formula & symmetry & system & functional & remark & result \\
\hline
(101) surface of α-cristobalite SiO2 with 4.9 Q³ silanols/nm² & - & band of the bend of OH bonded to Si (2 modes per cell) at the reacting site before the step O-HfCl3* + H2O → O-HfCl2(OH)* + HCl (earlier: HfCl4 binds at O-H and loses Cl as HCl), cell area 1.6 nm² & rev-vdW-DF2 & such values missed their lab check in r2SCAN+rVV10; less sure, as it couples to atoms that were held & ω_harm (intensity-weighted mean) 847 cm^-1 \\
a-In-Ga-O (cation ratio In:Ga = 1:1) & - & In atom (bonded to 6 O; 2.89 Å from the defect) at an O vacancy holding two H (charge +2; as one H on metal and a hydroxyl; the missing O was bonded to 1 In and 2 Ga; nearest metals Ga at 1.8 Å, Ga at 1.9 Å, In at 2.4 Å, Ga at 3.4 Å and In at 3.8 Å) & LAK on r²SCAN geometries & such values missed their lab check, which had only other elements; a learned potential made the glass & quadrupole coupling constant C_Q of ¹¹⁵In 194 MHz \\
HCN on Si-terminated tetragonal WSi2(112) & - & - & rev-vdW-DF2 & this method missed its lab check on binding energies; the surface itself rearranges & Gibbs free energy change on adsorption (harmonic) at 200 °C and 10 Pa -0.29 eV; Gibbs free energy change on adsorption (harmonic) at 300 °C and 10 Pa -0.03 eV; Gibbs free energy change on adsorption (harmonic) at 400 °C and 10 Pa 0.24 eV \\
ruthenium aluminide & Pm-3m, cubic & vacancy-mediated lithium diffusion, on the Al sublattice, in a pair with one Al vacancy & optB86b-vdW on r²SCAN geometries & the same calculation in r2SCAN missed its lab check; a structure wasn't relaxed in its final electronic state; an upper bound; the vacancy wasn't relaxed in its final electronic state & activation energy for diffusion with a frozen-in vacancy concentration 2.81 eV \\
reactant complex of the gas-phase ligand exchange Si(CH3)3(N(CH3)2) + Zn(C2H5)2 → Si(CH2CH3)(CH3)3 + Zn(N(CH3)2)(C2H5) & - & spin singlet & ωB97X-D3(BJ) & - & Zn-N bond distance (bond that forms during the reaction) 2.29 Å; Mayer bond order of the Zn–N bond formed in the reaction 0.19 \\
the gas-phase reaction AsMe2(OSiMe3) → AsMe2 + OSiMe3 & - & - & a collision-limit estimate on PBE0-D3(BJ) & not checked against measurements & upper-limit estimate of log10(k_∞ / s⁻¹) at T = 200 °C -19.6; upper-limit estimate of log10(k_∞ / s⁻¹) at T = 300 °C -12.8; upper-limit estimate of log10(k_∞ / s⁻¹) at T = 400 °C -8.1 \\
ZrCo2Si2 & I4/mmm & averaged over orientations, single crystal with fully diffuse surfaces & PBEsol + a Boltzmann size-effect model & not checked against measurements; its bulk resistivity comes from a calculation that missed its lab check & 295 K resistivity of a 5 nm-thick film 27.2 μΩ cm; 295 K resistivity of a 10 nm-thick film 20.7 μΩ cm; 295 K resistivity of a 20 nm-thick film 17.1 μΩ cm; 295 K resistivity of a 50 nm-thick film 15.0 μΩ cm \\
Cu_3 on H-terminated Si(100)-(2×1), one H per dimer atom & - & lowest-lying isomer found, unreacted with the support & r²SCAN+rVV10 & this method missed its lab check; an atom lies within the surface; includes the cost of raising sunken adatoms to the surface; rests on an intact structure that is metastable against reacting with the surface; the flat form isn't level & E_b/n relative to isolated adatoms (positive = attractive) 0.41 eV; adatom detachment energy (one atom, final state an isolated adatom) 0.62 eV \\
Be + Te system (two neutral atoms in free space) & - & energy: CM frame, scattering: classical, potential: repulsive part, state: lowest found & scalar-relativistic r²SCAN & not checked against measurements & σ_MT(E = 100 eV) 2.55 Å²; σ_MT(E = 300 eV) 1.38 Å²; σ_MT(E = 1000 eV) 0.613 Å²; σ_MT(E = 3000 eV) 0.252 Å² \\
IGZO & P2/m, monoclinic & pair made of substitutional aluminum on the gallium site and substitutional nitrogen on the oxygen site (Al_Ga–N_O), Ga and Zn ordered in rows, charge +2, C1 but nearly Cs symmetry, local vibrational mode: the 4th highest of 4 found about its light atoms, mainly a stretch of Al-N & r2SCAN & its lab check passed, but had no case like this; the defect has a further local mode, which wasn't calculated; may lie within the host's longitudinal optical band & mode frequency (harmonic) 717 cm^-1; harmonic wavenumber after ¹⁴N → ¹⁵N isotopic substitution at the defect N atom 711 cm^-1 \\
amorphous In-Ga-Zn oxide (In:Ga:Zn = 1:2:1) & - & H atom (neighbours Ga at 1.60 Å (which has 3 O), In at 1.91 Å (4 O); nearest O at 2.46 and 2.57 Å) at an O vacancy holding two H (charge 0; as two H on metals; the missing O was bonded to 1 In, 2 Ga and 1 Zn; nearest metals Ga at 1.8 Å, Ga at 2.1 Å, In at 2.1 Å, Zn at 2.6 Å and Zn at 3.6 Å) & HSE06 on r²SCAN geometries & such values missed their lab check, which had only other elements; a learned potential made the glass & ²H C_Q 0.076 MHz; electric field gradient asymmetry parameter 0.34 \\
a single Cu adatom on Ru(0001) with Ir in a quarter of its top layer & - & - & PBEsol & not checked against measurements; the added element's arrangement is assumed & E_a for hopping along the fast-diffusion direction 0.160 eV \\
gas-phase reaction Ta(vinyl)F4 → TaHF4 + C2H2 & - & - & ωB97M(2)//PBE0-D3(BJ) & not checked against measurements & ΔH‡_298K for a single step 197.5 kJ/mol \\
acetylacetone (enol) adsorbed on a free monolayer of WSe2 & - & not dissociated, surface concentration 0.66E14 cm-2 & HSE06-D3//r²SCAN+rVV10 & not checked against measurements & adsorbate binding energy E_b (more negative = stronger binding) -0.74 eV \\
180° domain wall of (010) orientation in ZrO2 in its polar orthorhombic Pca2_1 structure & - & reversed tetragonal pattern, in-register polar layers, locally Pbca, under +1% biaxial strain across the polar axis & r²SCAN+rVV10 & - & ⟨d(Zr)⟩ in the domain interior 2.170 Å; avg. Zr bond length, DW region 2.168 Å; mean zirconium bond length at the transition state of the moving domain wall 2.159 Å \\
monoclinic gallium oxide & - & substitutional titanium on the gallium site (Ti_Ga), minimum-energy configuration at every charge state & DD-r²SCAN & the supercell may bias an open shell's anisotropy; not checked against measurements & dE_f/dε for biaxial strain in the (001) plane, tension positive, q = 0 -73 meV/%; strain coefficient of the formation energy for uniaxial stress along [100], tension positive, charge state q = 0 -6 meV/% \\
a-In-Zn-O (cation ratio In:Zn = 2:1) & - & O atom (bonded to 3 In; 3.13 Å from the defect) at an O vacancy holding two H (charge 0; as two H on metals; the missing O was bonded to 4 In; nearest metals In at 2.1 Å, In at 2.2 Å, In at 2.7 Å, In at 3.0 Å and In at 3.5 Å) & r2SCAN & such values missed their lab check; a learned potential made the glass; the structure isn't a minimum in HSE06 & ¹⁷O NMR quadrupolar coupling parameter C_Q 5.55 MHz; electric field gradient asymmetry parameter 0.32 \\
S adatom on freestanding monolayer 1T-PtS2 & - & - & rev-vdW-DF2 & such values missed their lab check & donor level (+/0) above E_v -0.34 eV; donor level (+/0) below E_c 2.10 eV; ε(+1/0) − E_vac -6.90 eV; acceptor level (0/-) above E_v 2.21 eV; acceptor level (0/-) below E_c -0.45 eV; ε(0/-1) − E_vac -4.36 eV \\
gaseous InMe2(NCO) & - & name: (isocyanato)dimethylindium & B2GP-PLYP-D3(BJ)//ωB97X-D3(BJ) & not checked against measurements & vertical IP 9.78 eV; adiabatic ionization energy (AIE) 8.93 eV; electron affinity (adiabatic) 0.95 eV; anion vertical detachment energy 1.88 eV \\
H interstitial in amorphous Ga-Zn-O (Ga:Zn = 5:1) & - & 174-atom supercell, sample 2 & r²SCAN + transition-state theory & a learned potential made the glass; the activation energy is too high, to judge by measurements & base-10 logarithm of the defect diffusivity in cm²/s at 100 °C, Fermi energy at the conduction band edge, with trapping at charge -1 -14.2; base-10 logarithm of the defect diffusivity in cm²/s at 200 °C, Fermi energy at the conduction band edge, with trapping at charge -1 -11.7; base-10 logarithm of the defect diffusivity in cm²/s at 300 °C, Fermi energy at the conduction band edge, with trapping at charge -1 -10.1; base-10 logarithm of the defect diffusivity in cm²/s at 400 °C, Fermi energy at the conduction band edge, with trapping at charge -1 -9.0 \\
L21 Cu2TiIn & - & cell and coordinates from the r²SCAN meta-GGA & LAK & - & ρ₀λ product (constant mean free path approximation) 12.4 ×10⁻¹⁶ Ω m² \\
clean W(110) surface & - & reaction Mo(CO)6 → Mo(CO)5* + CO* at a full inhibitor layer of thiophene (bound by thiophene → C4H4S*; 2.7 per nm²), less one molecule per cell,, 1.48 nm² supercell & r²SCAN+rVV10 & not checked against measurements; other bonds change too & ΔE_rxn (separated reactants → adsorbed products) -4.06 eV \\
SiC & P63mc & As on Si's site at the double Shockley stacking fault (6,2) on (0001), 4H polytype, Zhdanov numbers counted towards the Si face, charge +1, relative to its cubic site in the bulk on the polar fault's lower-energy side & r²SCAN (VASP) & not checked against measurements; uncertain by about 0.01 eV from the potential step across the fault & site energy at 0.9 Å from the fault center toward the anion face (cubic stacking) 0.088 eV; site energy at 1.6 Å from the fault center toward the cation face (cubic stacking) 0.153 eV; site energy at 3.5 Å from the fault center toward the anion face (cubic stacking) 0.023 eV; site energy at 4.1 Å from the fault center toward the cation face (cubic stacking) 0.221 eV; E_site (hexagonal stacking, 13.5 Å from the fault midplane toward the anion face) 0.001 eV \\
single Ta_Si defect 1.5 Å beneath the Si-terminated IrSi(011) surface & - & shortest axis b, longest axis c & rev-vdW-DF2 & this method missed its lab check on pure metals; a whole plane shifted sideways, so it may depend on the slab's size & substitution energy E_sub (Ta on the Si site, elemental solid reference states) 1.00 eV \\
amorphous Ta2O5 with 4.7 OH/nm² & - & reaction O-H* + MoO2Cl2 → O-MoOCl2(OH)* at a full inhibitor layer of acetic acid (bound by AcOH + OH* → C2H3O2* + H2O; 3.9 per nm²), less one molecule per cell,, surface cell area 1.27 nm², p = 10 Pa & transition-state theory on optB88-vdW//r²SCAN+rVV10 & not checked against measurements; from a constrained structure, not a true saddle; one patch of a glass that a learned potential made; the slab has a lower form; with estimated vibrations & base-10 logarithm of the unimolecular rate constant from the adsorbed state in s⁻¹ at 400 °C 1.5 \\
Cl-covered Nb(110) (3.3 Cl atoms per nm² on the terrace) & - & etch step *NbOCl2 + *Cl → NbOCl3(g) (the Nb is an adatom, and takes Cl from the terrace), 1.23 nm² surface cell & r²SCAN+rVV10 & not checked against measurements & E_des of the gaseous product 4.94 eV; ΔE_des of the volatile product from its most stable adsorbed configuration located 5.49 eV \\
free-standing rutile (P42/mnm) GeO2(101) slab with 4 cation layers & - & zero adsorbate coverage & r²SCAN+rVV10 & not checked against measurements & mean bond distance from surface O to its 2 nearest-neighbor cations 1.83 Å; Bader partial charge averaged over surface oxygen atoms bridging 2 cations -1.22 e \\
borophosphosilicate glass (BPSG) with 3 B and 2 P atoms per 14 Si atoms (Si28B6P4O75 cell) & - & reaction P=O + NH3 → P(NH2)-OH of one molecule with one P=O bond, at one 1.46 Å bond picked for a low product, with the attacked P bonded to 4 O, and the double bond's O to 1 P, at the transition state & r²SCAN+rVV10 & the glass is a bond-switching model & imaginary-mode wavenumber with the rest of the host held rigid 1228 cm^-1; distance from the attacked P to the double bond's O 1.57 Å; distance of the molecule's nitrogen atom from the attacked phosphorus atom 1.85 Å; internuclear distance r from the transferred H to the N of the attacking molecule 1.33 Å; distance from the double bond's O to the transferred H 1.18 Å \\
SiMe3Cl adsorbed on Si0.5Ge0.5(100)-(2×1), with one H on each dimer atom & - & not dissociated, surface concentration 0.82E14 cm-2 & r²SCAN+rVV10 & one random arrangement of the alloy & surface preparation energy (distortion to the adsorption geometry) 0.01 eV; deformation energy of the adsorbate 0.00 eV; adsorbate-surface interaction energy relative to the deformed fragments -0.34 eV; adsorption energy contribution from nonlocal vdW correlation -0.26 eV \\
ZB indium phosphide & - & substitutional silicon on the phosphorus site (Si_P), net charge -1 per defect, number density 1 x 10^20/cm^3, scattering by free charge carriers excluded & HSE06 (partly with r²SCAN force constants) + T-matrix and Boltzmann transport & the same calculation in r2SCAN missed its lab check on dopants that give free carriers; the defect's scattering is probably a little low; the change in the bonds probably reaches beyond the atoms calculated & lattice contribution to the thermal conductivity at 200 K 85.5 W/(m K); lattice contribution to the thermal conductivity at 400 K 39.8 W/(m K); lattice contribution to the thermal conductivity at 600 K 24.4 W/(m K) \\
amorphous multicomponent oxide with In, Ga and Zn cations in a mole ratio of 2:1:2 & - & O atom (bonded to 1 In, 1 Ga and 2 Zn; 2.86 Å from the defect) at an O vacancy holding one H (charge -1; as H on metal; the missing O was bonded to 1 In, 1 Ga and 1 Zn; nearest metals Ga at 1.8 Å, Zn at 2.0 Å, In at 2.5 Å, Zn at 3.0 Å and Zn at 3.3 Å) & HSE06 on r²SCAN geometries & such values missed their lab check; a learned potential made the glass; it may ionize in a larger cell; metals trap two of the electrons, and in HSE06 such forms are almost never as stable as charge +1; includes a lasting rearrangement of the glass & ¹⁷O NMR quadrupolar coupling parameter C_Q -3.04 MHz \\
amorphous HfO2 with 6.7 OH/nm² & - & reaction O-H* + Ru(EtCp)2 → O-Ru(EtCp)* + EtCpH (Ru(EtCp)2 = bis(ethylcyclopentadienyl)ruthenium) at a full inhibitor layer of acetylacetone (enol) (bound by Hacac + OH* → C5H7O2* + H2O; 3.3 per nm²), 1.19 nm² supercell & r²SCAN+rVV10 & not checked against measurements; a surface atom is drawn up, over an unknown barrier; one patch of a glass that a learned potential made & ΔE_rxn (separated reactants → adsorbed products) 3.21 eV; ΔE_r for non-interacting reactants going to non-interacting products 4.10 eV \\